Calculated properties

crystal & space group & case & theory & result \\
\hline
Y3Pt2Ga9 & Immm & (100) surface, ending in Y3Pt2Ga9 over Y3Pt2Ga9 & r2SCAN & outward relaxation of surface Y atoms relative to the slab center -0.07 Å; outward relaxation of surface Pt atoms relative to the slab center -0.19 Å \\
BaCuScSeS2 & Cmcm & (011) surface, ending in Cu over SeS & r2SCAN & outward relaxation of surface Cu atoms relative to the slab center -0.34 Å \\